CaBi2ZrO6 (space group R3), Sn substituting for Bi (site 2 of 2), 1 in 8; r2SCAN+D3(BJ); substitution energy 0.5 eV
orthorhombic Au₁₂In₃Bi (space group Amm2), neutral gold vacancy (VAu) (site 3 of 7), 32-atom host supercell, chemical potentials taken from the elemental phases; r2SCAN+SOC (remark: doubtful: it includes the strain energy of another functional's geometry); defect formation energy 0.1 eV
Ge3Si11C2 (space group P1), N substituting for C (next to 4 Si), 1 in 4; DFT-r2SCAN; lattice constant a 3.723 Å; lattice constant b 6.351 Å; lattice constant c 12.65 Å; change in volume per atom 0.936 %
YNi2CuGa4 (space group R-3m), (10-10) surface, 3.5 Å film; DFT-PBEsol; density of states within about 0.2 eV of the Fermi level 0.754 states/eV per atom
monoclinic Mo₄Co₄GeSi₃ (space group C2), gallium substitutional on silicon (GaSi) (site 1 of 2), 1 of 9 replaced; DFT-HSE06; density of states within about 0.4 eV of the Fermi level 0.388 states/eV per atom
Ta5W (space group P4/mmm), (110) surface, 9.2 Å film; vdW-DF3-opt1; work function 4.9 eV
tetragonal LaZrGe (space group P4/nmm); SCAN+rVV10; density of states within about 0.4 eV of the Fermi level 1.146 states/eV per atom
monoclinic CoCrP₂ (space group P2₁/m), (010) surface plane, film thickness 9.2 Å; DFT-r2SCAN; net moment 0.4 μB per atom